formula  space group  system  theory  remark  result
bare tungsten(110)  -  NH3 adsorbed on a full inhibitor layer of acetic acid (bound by AcOH → C2H3O2* + ½ H2; 7.4 per nm²), 1.48 nm² surface unit cell  r2SCAN+rVV10  -  change in the cell's dipole moment on adsorption (positive if its positive end points outward) 0.20 e Å; change in work function on adsorption -0.25 eV; zero-point correction to the adsorption energy 0.04 eV; harmonic entropy of adsorption (250 °C, 1 bar) -93 J/(mol K)
the reaction NH* → H* + N* on Co/Si-terminated CoSi(100)  -  -  harmonic transition-state theory on rev-vdW-DF2  this method missed its lab check on barriers  log10 of the forward rate constant in s⁻¹ (200 °C) -0.2; log10 of the forward rate constant in s⁻¹ (300 °C) 2.2; log10 of the forward rate constant in s⁻¹ (400 °C) 3.9; log10 of the backward rate constant in s⁻¹ (300 °C, per site at unit coverages) 6.9
HfSiO4  I41/amd  vacancy of O next to a vacancy of Si, charge -2, atom: O with 2 Hf at 1.96 Å, 1.8 Å from the defect  DFT-r2SCAN  -  Bader charge of O (ground state) -1.17 e; change in the Bader charge of O (from the perfect crystal) 0.31 e
an extra Mo atom in amorphous In2O3  -  Fermi level at mid-gap  PBEsol on r2SCAN geometries  not checked against measurements; a learned potential made the glass; the cell was lower at charge +5, which isn't counted  most stable charge state 6 e
a-SiN:H ([H] = 20 at.%, cell composition Si44N62H26)  -  reaction Si-N + NH3 → Si-NH2 + H-N of one molecule with one Si-N bond, at one 1.79 Å bond picked for a low transition state and for a low product, with the attacked Si bonded to 1 H and 3 N, and the leaving N to 1 H and 2 Si at angles of 109° and 136° to the bond  r2SCAN+rVV10  barely checked against measurements; the glass is a bond-switching model; probably about 0.2 eV too low, to judge by coupled cluster on molecules; includes a lasting rearrangement of the glass  transition-state energy (relative to the free gas and the empty glass) 0.16 eV
the gas-phase dissociative electron attachment e⁻ + InH3(AsH3) → InH3⁻ + AsH3  -  -  PBE0-D3(BJ)//ωB97X-D3(BJ)  not checked against measurements  thermochemical threshold energy at 0 K -0.24 eV
dried amorphous SiO2, with strained, exposed Si and 1.4 free OH per nm²  -  surface Si atom (bonded to 4 O, and to S of the adsorbate; 1.5 Å below the adsorbate-free surface's top heavy atom) beside intact adsorbed HexSH, coverage 0.69 per nm²  HSE06 ΔSCF on r2SCAN+rVV10 geometries  its lab check passed, but had no case like this; one small patch, and a learned potential made the glass; the surface is metastable, as it has a lower form  core-level Si 2p3/2 binding energy (from the vacuum level of the adsorbate-free surface, calibrated to one measured line) 109.31 eV; core-level Si 2p3/2 binding-energy shift (relative to the substrate's own line) 0.46 eV
0.25 ML O(fcc)/Ir(111)-(2×2)  -  intact adsorbed N2, adsorption density 0.98 nm⁻²  r2SCAN on r2SCAN+rVV10 geometries  -  work function with the adsorbate 5.71 eV
diamond cubic elemental silicon  -  Ta substitutional, charge -1, spin 1, about Td symmetry, nucleus: Si with 4 Si at 2.36 Å, 8.05 Å from the atom with the most spin, mean of 24 alike  DFT-HSE06  -  net spin on the atom (in its Voronoi cell) 0.001 electrons
a-InGaO (In:Ga = 1:2)  -  O atom (bonded to 3 Ga; 2.71 Å from the defect) at an O vacancy holding one H (charge -1; as H on metal; the missing O was bonded to 4 Ga; nearest metals Ga at 1.7 Å, Ga at 2.0 Å, Ga at 2.2 Å, Ga at 2.2 Å and Ga at 3.3 Å)  DFT-r2SCAN  such values missed their lab check; a learned potential made the glass; it may ionize in a larger cell; metals trap two of the electrons, and in HSE06 such forms are almost never as stable as charge +1  quadrupole coupling C_Q of ¹⁷O 6.55 MHz; field-gradient asymmetry η 0.51
the reaction CH2C(C)N* → CH2CC* + N* on Si-terminated hexagonal MoSi2(10-11)  -  -  optB88-vdW//rev-vdW-DF2  the same calculation in rev-vdW-DF2 missed its lab check  activation barrier from the adsorbed reactant 1.44 eV
F-43m InAs containing 5.6×10²⁰ cm⁻³ of Si_As defects (3.12% of As sites)  -  neutral dopants in a periodic supercell, undoped r2SCAN+rVV10 lattice parameters  DFT-r2SCAN  not checked against measurements  change from spin-orbit coupling in the Fermi level's depth in the band (undoped host with as many holes in rigid bands) 0.095 eV
the reaction cyclo[C(CH2CH3)(SiH3)CHCHCHCH]* → (EtCp)* + SiH3* on Si-terminated NiSi2(111)  -  -  rev-vdW-DF2  this method missed its lab check  activation barrier from the adsorbed reactant 0.78 eV; energy of the transition state relative to the gas-phase reactant -0.09 eV
amorphous Si3N4 with 4.3 NH2 and 4.3 NH per 100 Å² of surface  -  tricarbonyl(trimethylenemethane)ruthenium adsorbed on a full inhibitor layer of butanoic acid (bound by nPrCOOH + NH2* → C4H7O2* + NH3; 4.3 per nm²), less one molecule per cell,, 1.16 nm² surface unit cell  rev-vdW-DF2//r2SCAN+rVV10  not checked against measurements; one patch of a glass that a learned potential made; the slab has a lower form  molecular adsorption energy (negative if bound) -0.54 eV
amorphous Pd80Si20  -  nonmagnetic calculation  DFT-r2SCAN  not checked against measurements; a learned potential made the glass; rough, from one cell  bulk modulus 170 GPa
ZrO2, tetragonal, S.G. P42/nmc, cation sites 6.25% Lu and 6.25% Ta  -  0 GPa, Zr28Lu2Ta2O64 quasirandom supercell, single configuration  r2SCAN+rVV10  -  effective coordination number of O 3.2; mean bond length of O 2.145 Å